Calculated properties

- Al(111) clean surface, reaction CoCp2 → Co(C5H5)* + C5H5* (dissociative adsorption), 1.10 nm² surface cell: RPBE//r2SCAN+rVV10 (remark: not checked against measurements) adsorption energy before reaction (negative if bound) -0.03 eV, reaction energy (from the separated reactants to the product) -0.38 eV, reaction energy (from the separated reactants to the product, at the best site found) -0.76 eV
- Mg-Hf co-doped wurtzite AlN with 8.33% Mg and 8.33% Hf on the cation sites, 0% biaxially strained (0001) film, disorder represented by a single Al$_{40}$Mg$_4$Hf$_4$N$_{48}$ SQS, concerted polarization flip through the flat-layered hexagonal structure: HSE06 on r2SCAN+rVV10 geometries (remark: not checked against measurements) switching barrier 322.4 meV per formula unit
- the reaction Cu(hfac)2(g) + SiH4(g) → Cu(s) + SiH3OC(CF3)(CHC(CF3)(O))(g) + Hhfac(g), Hhfac: hexafluoroacetylacetone (enol), hfac: hexafluoroacetylacetonate: optB88-vdW//rev-vdW-DF2 (remark: this method missed its lab check, putting depositions too far uphill) electronic reaction energy -1.18 eV, reaction free energy with each gas at 1 bar (200 °C) -1.32 eV, reaction free energy with each gas at 1 bar (300 °C) -1.37 eV, reaction free energy with each gas at 1 bar (400 °C) -1.42 eV
- gaseous Zr(NEtMe)3, name: tris(ethylmethylamido)zirconium: G0W0@ωB97X-D3(BJ)//ωB97X-D3(BJ) (remark: not checked against measurements) binding energy of occupied level 13 (counted from the highest, with levels of like energy grouped) 19.0 eV, binding energy of occupied level 14 (counted from the highest, with levels of like energy grouped) 21.2 eV, binding energy of occupied level 15 (counted from the highest, with levels of like energy grouped) 23.8 eV, binding energy of occupied level 16 (counted from the highest, with levels of like energy grouped) 26.8 eV, binding energy of occupied level 17 (counted from the highest, with levels of like energy grouped) 35.2 eV, binding energy of occupied level 18 (counted from the highest, with levels of like energy grouped) 35.6 eV
- hexagonal lanthanum oxide, cobalt-for-lanthanum substitution (Co$_\text{La}$), total magnetic moment 3 μB for q = -1 and 2 μB for q = -2, metastable configuration at q = -1: DFT-HSE06 (remark: it has rearranged away from the named sites) transition level above valence band (-1/-2) 3.62 eV, transition level below conduction band (-1/-2) 1.62 eV
- bilayer of GaSe-type GaInS2 (S-In-Ga-S from the bottom) on SnSe2 midway between AbC AccA and AbC BaaB stacking, atomic planes listed from the bottom, A/B/C for anions, layers strained to share one in-plane unit cell: optB86b-vdW (remark: not checked against measurements; sensitive to the choice of valence shells) energy relative to AbC AccA stacking 17.15 meV per unit cell, interlayer spacing between the facing atomic planes 3.157 Å
- transfer of one hydrogen atom from HCHO* to the surface, leaving HCO*, on Ru(0001) initially covered with 1.9 EtCp groups/nm², surface cell area 1.59 nm²: optB88-vdW//rev-vdW-DF2 (remark: not checked against measurements; an adsorbed state may be short-lived) reaction energy (each species adsorbed separately) -0.30 eV
- outward diffusion of F at the Si-terminated ZrSi2(021) surface, axes c < a < b, 1.6 F atoms/nm², from its most stable site 2.58 to 5.16 Å deep to that up to 2.58 Å deep: BEEF-vdW + harmonic transition-state theory on rescaled rev-vdW-DF2 geometries and vibrations (remark: not checked against measurements; the saddle leads to a state with a displaced host atom) log10 of the rate constant in s⁻¹ (200 °C) 9.3, log10 of the rate constant in s⁻¹ (300 °C) 9.9, log10 of the rate constant in s⁻¹ (400 °C) 10.4
- ZB indium phosphide, phosphorus vacancy defect paired with a silicon-for-indium substitution (Vac$_\text{P}$–Si$_\text{In}$), charge +1, Cs symmetry, local vibrational mode: the 2nd highest of 5: DFT-r2SCAN harmonic wavenumber 422 cm-1, harmonic wavenumber (64-site cell, one k-point) 433 cm-1, harmonic wavenumber (³⁰Si in place of ²⁸Si at the defect's Si) 414 cm-1
- H-terminated Ge(100)-(2×1) (one H per dimer atom), C atom (in C2H6In; bonded to 3 H and In; one of 2 alike) of the adsorbed product of the step Ge-H* + InMe3 → Ge-InMe2* + CH4, adsorbate coverage of 0.78 per nm²: r2SCAN on r2SCAN+rVV10 geometries (remark: the product may have lower forms) Bader charge of C (ground state) -0.36 e, Bader charge of C (with the core hole, counting its charge) -1.20 e, adsorbate's gain of Bader electrons with the core hole (which overstates the charge transfer) 0.32
- amorphous In-Ga-Zn oxide (In:Ga:Zn = 1:2:1), Ga atom (neighbours O at 1.87, 1.88, 2.12 and 2.16 Å; H at 1.59 Å; nearest metal Zn at 3.00 Å; 1.59 Å from the defect) at an O vacancy holding one H (charge +1; as H on metal; the missing O was bonded to 1 In and 2 Ga; nearest metals Ga at 1.8 Å, In at 2.3 Å, Zn at 2.8 Å, Zn at 2.8 Å and Zn at 3.1 Å): LAK on r2SCAN geometries (remark: such values missed their lab check; a learned potential made the glass) quadrupole coupling C_Q of ⁷¹Ga 30.3 MHz, field-gradient asymmetry η 0.50
- a-InGaZnO (In:Ga:Zn = 2:1:2), O atom (of those within 4 Å) whose 1s level changes most at interstitial H (charge -1): LAK on r2SCAN geometries (remark: such values missed their lab check; a learned potential made the glass; some sites aren't minima in HSE06; some sites include a lasting rearrangement of the glass; most sites probably have a lower form) size of the quadrupole coupling C_Q of ¹⁷O (mean over 28 sites) 3.65 MHz, size of the quadrupole coupling C_Q of ¹⁷O (lowest of 28 sites) 1.88 MHz, size of the quadrupole coupling C_Q of ¹⁷O (highest of 28 sites) 5.48 MHz, scatter (1σ) of the size of the quadrupole coupling C_Q of ¹⁷O (over 28 sites) 0.99 MHz, size of the quadrupole coupling C_Q of ¹⁷O (mean over the 3 sites where it's bonded to 2 In and 2 Zn) 3.07 MHz, size of the quadrupole coupling C_Q of ¹⁷O (mean over the 4 sites where it's bonded to 3 In) 4.05 MHz
- missing O atom near the interface of SiO$_2$ on a relaxed Si$_{0.75}$Ge$_{0.25}$(001) substrate, d = 3.1 Å from interface 1 into a-SiO$_2$, local coordination 2 × Si: DFT-HSE06 (remark: one site in one model; one charge is only metastable; this method missed its lab check; includes rebonding) mass-weighted displacement ΔQ between the charge states (+1/0) 12.7 amu^½ Å
- Ag atom occupying an Ni site in amorphous Ni$_{55}$W$_{45}$, site-averaged: DFT-r2SCAN (remark: not checked against measurements; a learned potential made the glass; only 1 site gave a value; sites were chosen for an easy hop of the host's atom) binding energy to a neighbouring Ni vacancy (positive if they attract) -0.27 eV
- N on Si's site near the interface of Si4O5N2 on Si(001), 2.1 Å into the Si from interface 1: DFT-HSE06 (remark: one site in one model; shallow levels aren't counted; includes a wider rearrangement of the stack) stable charge with the Fermi level at the VBM of Si 1 e, stable charge with the Fermi level at the CBM of Si 0.00 e
- a single Cr adatom at an A step (with a square microfacet) of Ir(111): transition-state theory on RPBE with r2SCAN+rVV10's prefactor (remark: the same calculation in r2SCAN+rVV10 missed its lab check on barriers) rate per path of descending the step by a hop (25 °C) 5.9e+06 s⁻¹, rate per path of descending the step by a hop (100 °C) 8.1e+07 s⁻¹, rate per path of descending the step by a hop (250 °C) 1.6e+09 s⁻¹, rate per path of descending the step by a hop (400 °C) 8.5e+09 s⁻¹
- molybdenum (Im$\bar{3}$m), randomly distributed substitutional Ti on Mo sites, 25.0 defects per 100 lattice sites: DFT-PBEsol typical distance from Ti to the nearest Ti 2.76 Å, typical distance from Ti to the nearest Mo 2.68 Å, typical distance from Mo to the nearest Mo 2.67 Å
- hydroxylated α-cristobalite SiO$_2$(101) (single silanols, 4.9 OH/nm²), band of the bend of CH bonded to two C and Ru (mixed with the Si-O stretch of OH bonded to Ru and Si; the 5th highest in wavenumber of 5 such; 6 modes per cell) at the reacting site after the step O-H* + RuCp2 → O-Ru(C5H5)* + CpH, cell area 1.6 nm²: DFT-PBEsol (remark: not checked against measurements; the product may have lower forms) infrared intensity (per cell, field normal to the surface) 29 km/mol
- amorphous InGaO_x (In/Ga = 2/1), O atom (neighbours In at 2.14 Å (which has 6 O), In at 2.16 Å (5 O), In at 2.17 Å (6 O), In at 2.27 Å (5 O); 2.53 Å from the defect) at an O vacancy holding two H (charge 0; as two H on metals; the missing O was bonded to 1 In and 2 Ga; nearest metals Ga at 2.0 Å, Ga at 2.1 Å, In at 2.4 Å, In at 2.9 Å and Ga at 3.6 Å): LAK on r2SCAN geometries (remark: such values missed their lab check; a learned potential made the glass) quadrupole coupling C_Q of ¹⁷O 2.31 MHz, field-gradient asymmetry η 0.50
- adsorbate-free rutile-type SnO$_2$(110), ordered monolayer of the carboxylic acid C13H23F3O2 (R-COOH → RCOO* + H*, R = 12,12,12-trifluorododecyl, H* on a surface anion), packing density 3.11 molecules/nm², 2 per supercell: rev-vdW-DF2 (remark: sensitive to the slab's thickness) number of gauche bonds in the tails 0 per cell, mean number of bonds to the surface 1.5 per molecule, mean bond length from the molecule's O to the surface's Sn 2.16 Å
- gaseous FeBr2, name: iron dibromide: binary-encounter-Bethe (BEB) theory on G0W0 levels//ωB97X-D3(BJ) (remark: not checked against measurements) total electron-impact ionization cross section at 100 eV 11.3 Å², total electron-impact ionization cross section at 200 eV 8.90 Å², total electron-impact ionization cross section at 500 eV 5.31 Å², total electron-impact ionization cross section at 1000 eV 3.26 Å²
- amorphous In-Ga-Zn oxide (In:Ga:Zn = 3:1:2), Zn atom (bonded to 4 O; 2.48 Å from the defect) at an O vacancy holding two H (charge +2; as one H on metal and a hydroxyl; the missing O was bonded to 4 In; nearest metals In at 2.1 Å, In at 2.3 Å, In at 2.3 Å, In at 2.6 Å and Ga at 3.5 Å): HSE06 on r2SCAN geometries (remark: such values missed their lab check; a learned potential made the glass) quadrupole coupling C_Q of ⁶⁷Zn -22.0 MHz
- isolated slab with 8 metal-atom layers built from bulk non-polar Pbcn HfO$_2$ in the (101) orientation, planes indexed using lattice constants 4.9, 5.7, 5.2 Å, after adsorption of 2 H$_2$O on each face of the 41 Å² cell: LDA on r2SCAN+rVV10 geometries (remark: not checked against measurements) energy relative to the bulk monoclinic (P21/c) phase and free H2O at 0 K 254.3 meV per cation, energy of the crystal that it was cut from relative to the bulk monoclinic (P21/c) phase 184.9 meV per cation
- gallium arsenide (F$\bar{4}$3m), ordered Te-for-As substitution (1 per 8 As sites), charge-neutral Ga$_8$As$_7$Te cell with F$\bar{4}$3m symmetry, under [111] uniaxial tensile stress, remaining stresses zero: DFT-r2SCAN true tensile stress (at 15% tensile strain) 10.2 GPa, true tensile stress (at 16.2% tensile strain) 10.1 GPa, true tensile stress (at 17.5% tensile strain) 9.64 GPa